At the PBEsol + non-self-consistent spin-orbit coupling on rescaled r²SCAN geometries level, a free-standing 0.68 nm thick (112) film of NbAs (space group I4_1md, no. 109) (thickness: 6 atomic layers, termination: asymmetric (Nb on top), adsorbate: N (ordered, top side only), coverage: 3.2 atoms/nm²) (remark: functionals differ widely on its moments) shows an electronic density of states D(E_F) per atom of the conducting material of 0.778 states/(eV atom).
According to r²SCAN, an O atom (bonded to 2 In and 2 Zn; 3.79 Å from the defect) at an O vacancy holding one H (charge -1; as H on metal; the missing O was bonded to 2 In, 1 Ga and 1 Zn; nearest metals Zn at 2.0 Å, Ga at 2.1 Å, In at 2.3 Å, In at 2.5 Å and In at 3.2 Å) in amorphous oxide with a metal composition of In:Ga:Zn = 3:1:1 (remark: not checked against measurements; a learned potential made the glass; it may ionize in a larger cell; metals trap two of the electrons, and in HSE06 such forms are almost never as stable as charge +1; without the cell's charged background, about 0.2 eV higher per unit of positive charge; with the core hole its sign may differ) has an O 1s XPS binding energy shift (initial-state approximation) referenced to the mean of all O sites in the defect-free film of 0.04 eV and an initial-state chemical shift of the O 1s XPS binding energy from the same atom's defect-free value of -0.03 eV.
According to ωB97M-V/SMD//B3LYP-D4, the aqueous reaction of the OH⁻ ion with B(OH)2-OSi(OH)3 (a model cluster for borosilicate glass) that breaks the B–O bond (2 additional explicit water molecules, 1 M etchant, associative mechanism) (remark: this method missed its lab check; in ωB97M-V/SMD it lies below a neighboring minimum, so is no barrier from that side) has a Gibbs energy ΔG at 25 °C of transition state 2 (2 hydrogen transfers) referenced to infinitely separated reactants of 3.9 kJ/mol.
According to HSE, tungsten substituting for silicon in Si2CN4 (space group Aea2, no. 41) (remark: spin-orbit coupling matters here, and is left out; less sure for a partly filled d or f shell; the host's gap may be too narrow) has a double donor level (2+/+) above E_v of 1.34 eV, a double donor level (2+/+) below E_c of 4.45 eV, a donor level (+/0) above E_v of 2.66 eV and a donor level (+/0) below E_c of 3.12 eV.
According to r²SCAN+rVV10, a Cl atom (in Cl3Ti; bonded to Ti; one of 3 alike) of the adsorbed product of the step O-H* + TiCl4 → O-TiCl3* + HCl on a-Al2O3 functionalized with OH at 7.2 groups/nm² (adsorbed at a surface density of 0.90 × 10¹⁴ per cm²) (remark: one small patch, and a learned potential made the glass; the surface is metastable, as it has a lower form; the product may have lower forms) has a Cl–Ti bond length of 2.23 Å and a height along the surface normal, measured from the adsorbate-free slab's topmost heavy atom of 0.5 Å.
According to r²SCAN+rVV10 on rescaled r²SCAN geometries, Ar trapped at a vacancy of Al in AuAl2 (space group Fm-3m, no. 225) (4 Au and 6 Al around Ar, counting the energy to form the vacancy, Ar dissolved from its own gas, removed Al placed in a pure Al reservoir) (remark: not checked against measurements) has a solution energy without ZPE correction of 5.42 eV and a ZPE-corrected solution energy (ZPE from r2SCAN) of 5.44 eV.
According to HSE, an O vacancy with added F near the interface of SiO2 on 4H-SiC(11-20) (0.6 Å into the amorphous SiO2 from interface 1) (remark: one site in one model; this method missed its lab check) has an isotropic 29Si hyperfine parameter at the most spin-polarized atom in charge state 0 of -614.0 MHz.
According to HSE, the tin-tellurium pair (Sn_Si–Te_Si) in Si (overall spin moment 0 μB when the defect charge is +2, 1 μB when it is +1) has a ΔQ (+2/+1) of 0.82 amu^½ Å and a largest atomic displacement between the +2 and +1 charge states of 0.05 Å.
At the DD-r²SCAN level, nitrogen in an interstitial position in baddeleyite (ZrO2) (overall spin moment 1 μB when the defect charge is +2, 0 μB when it is +1) (remark: other motions may carry the capture; such barriers missed their lab check, and real ones can be far lower) shows a Marcus electron-capture barrier, q = +2 of 0.29 eV.
According to RPBE//rev-vdW-DF2, O3 on Rh(111) in the presence of preadsorbed Cp (1.9 × 10¹⁴ cm⁻²) (slab area 1.57 × 10⁻¹⁴ cm² per cell) (remark: the same calculation in rev-vdW-DF2 missed its lab check on clean surfaces; includes a transfer of charge that depends on the cell, and is probably overstated; an adsorbed state may be short-lived; only a state on top of the layer, and a chemisorbed one may have been missed; it may split as it lands) has a surface binding energy of the adsorbate, E_b (negative if bound) of -0.55 eV.
According to RPBE on r²SCAN geometries, Na migration by the vacancy mechanism in Nb4N3 (space group I4/mmm) (on Nb's site, paired with a vacancy of Nb) (remark: not checked against measurements; activation energies built on it missed their lab check) has a migration barrier within the (001) plane of 3.37 eV, an upper limit on the migration energy for diffusion in all three dimensions of 4.44 eV and a highest transition-state energy among the impurity hops, referenced to the ground-state impurity–vacancy complex of 2.30 eV.
According to HSE, the carbon-sulfur pair (C_Ge–S_Ge) in Ge (at the measured lattice, charge +1, spin 1/2, about C3v symmetry, nucleus: Ge with 4 Ge at 2.45 Å, 7.49 Å from the atom with the most spin, mean of 3 alike) has a site spin magnetisation (Voronoi-cell integration) of 0.006 electrons and an integrated p spin density inside the atomic PAW sphere of 0.003 electrons.
At the r²SCAN+rVV10 level, a bilayer of PtSSe (S-Pt-Se from the bottom) on HfS2 in AbC BaC stacking (sites lettered from the bottom, anions in capitals, strained to a common lattice) (remark: not checked against measurements) shows an E_VBM relative to the top-surface vacuum level, at k = Γ + 0.25(K − Γ) of -5.713 eV, a layer-projected weight of the valence band maximum (VBM) on layer 1 from the bottom of 16 %, a layer-projected weight of the valence band maximum (VBM) on layer 2 from the bottom of 84 %, a CBM at M vs. vacuum (top surface) of -4.584 eV, a fraction of the CBM probability density in layer 1 from the bottom of 99 % and a fraction of the CBM probability density in layer 2 from the bottom of 1 %.
At the r²SCAN+rVV10 level, antipolar o-Hf0.75Zr0.25O2 (Pbca) with 3.12% Ca cation substitution compensated by 1.56% vacancies on the O sublattice (no applied stress, one SQS realization with cell contents Hf23Zr8CaO63) (remark: not checked against measurements) shows a theoretical electronic band gap (counting any defect levels) of 4.32 eV.
According to r²SCAN, an O atom (bonded to 3 Ga; 3.31 Å from the defect) at interstitial H (charge -1; as H on metal; nearest metals In at 1.8 Å, In at 1.9 Å, Ga at 2.6 Å, Ga at 3.0 Å and Ga at 3.1 Å) in amorphous In-Ga-O with In:Ga = 1:2 (remark: not checked against measurements; a learned potential made the glass; usually not the lowest form at this charge; includes a lasting rearrangement of the glass; without the cell's charged background, about 0.2 eV higher per unit of positive charge; with the core hole its sign may differ) has an O 1s XPS binding energy shift (initial-state approximation) referenced to the mean of all O sites in the defect-free film of -0.15 eV and an initial-state chemical shift of the O 1s XPS binding energy from the same atom's defect-free value of -0.21 eV.
According to r²SCAN, Cd-doped 4H-SiC (P6₃mc, 3.0×10²¹ cm⁻³, 6.25% of C sites substituted) (neutral dopant in a periodic supercell, hexagonal site with 4 Si neighbors, undoped r2SCAN lattice parameters, 3m site symmetry, without SOC) (remark: not checked against measurements; the structure may be peculiar to so small a cell; another form is close in energy, and other methods may prefer it; one dopant per cell can't show mixed charge states) has a number of free carriers per dopant atom in the host bands of 0.00.
According to PBEsol on r²SCAN+rVV10 geometries, a free-standing (001) film of 6 cation layers cut from monoclinic (P21/c) HfO2 (2×1 cell, bare, doped with 1 La for Hf and 1 F for O per 53 Å² cell, dopants in the second cation layer) (remark: not checked against measurements; includes a lasting rearrangement of the host) has a solution energy of La taking up hexagonal La2O3 and HF and giving off monoclinic HfO2 and H2O of -0.342 eV per La and a doping-induced change in the vacuum level difference (dopant-side surface minus opposite surface) of 0.18 eV.
At the rev-vdW-DF2 level, the surface reaction SiH3N(CH3)2_ad → SiH2N(CH3)2_ad + H_ad on Si-terminated TaSi2(10-12) in the presence of 6.5 coadsorbed I per nm² (slab area 1.53 × 10⁻¹⁴ cm² per cell) (remark: this method missed its lab check on clean surfaces' barriers; the surface itself rearranges; the search may have missed a lower arrangement of the layer) shows an energy of the activated complex relative to the reactant in the gas phase of 1.29 eV.
At the r²SCAN level, indium diffusion via vacancies in ZrN (space group Fm-3m, no. 225) (N-site substitutional–vacancy pair, vacancy also on the N site) (remark: not checked against measurements) shows a solute–vacancy binding energy (positive = attractive) of 0.22 eV.
At the transition-state theory on rev-vdW-DF2//r²SCAN+rVV10 level, the reaction B(C2H5)3(g) → B(C2H5)2* + C2H5* (dissociative adsorption; B(C2H5)2 goes to the N atom and C2H5 to the Ga atom) at two bonded surface atoms (bare Ga and bare N) on clean (11-20) surface of GaN (simulation box cross-sectional area: 1.14 nm2) (remark: r2SCAN+rVV10 missed its lab check on barriers) shows a base-10 logarithm of the forward reaction rate constant (s⁻¹) from the adsorbed complex at 700 °C of 10.8, a base-10 logarithm of the forward reaction rate constant (s⁻¹) from the adsorbed complex at 900 °C of 11.2 and a base-10 logarithm of the forward reaction rate constant (s⁻¹) from the adsorbed complex at 1100 °C of 11.5.
At the rev-vdW-DF2 level, CHOH adsorbed on the Ir(211) surface precovered with 1.8 × 10^14 CH2CHCH2/cm² (slab area 1.09 × 10⁻¹⁴ cm² per cell) shows a total net Bader charge summed over the adsorbate atoms of -0.15 e, a work-function difference between the surface with and without the adsorbate of 0.20 eV and an ω_max of the adsorbate (harmonic) of 3322 1/cm.
At the rev-vdW-DF2 with HSE06 band edges level, bromine substituting for arsenic in ordered Ga0.875Al0.125As (space group F-43m, no. 216) (site 16e of an ordered alloy, 4 Ga neighbours, ⟨d⟩ = 2.46 Å, all Δμ = 0 (elemental references)) (remark: not checked against measurements) shows a formation energy with the Fermi level at midgap of 1.15 eV and a ground-state defect charge for E_F − E_V = E_g/2 of 2 e.
According to LAK on r²SCAN geometries, a Zn atom (bonded to 5 O; 3.16 Å from the defect) at an O vacancy holding one H (charge -1; as H on metal; the missing O was bonded to 2 In and 1 Ga; nearest metals Ga at 1.6 Å, In at 1.7 Å, In at 2.4 Å, Zn at 3.3 Å and Zn at 3.7 Å) in amorphous oxide with a metal composition of In:Ga:Zn = 5:1:6 (remark: such values missed their lab check; a learned potential made the glass; it may ionize in a larger cell; metals trap two of the electrons, and in HSE06 such forms are almost never as stable as charge +1) has a ⁶⁷Zn quadrupole coupling C_Q (eQV_zz/h) of -26.3 MHz.
At the HSE06-D3(BJ)//r²SCAN+rVV10 level, the reaction O-H* + TiCl4 → O-TiCl3* + HCl (first ligand exchange) on bixbyite Y2O3(111) with a bridging hydroxyl coverage of 3.1 OH/nm² (slab model with a 1.94 nm² lateral cell) (remark: r2SCAN+rVV10 missed its lab check on barriers; a lower path may exist; other bonds change too) shows an energetic span of the reaction path, desorption included (largest rise from any state to a later one) of 1.15 eV.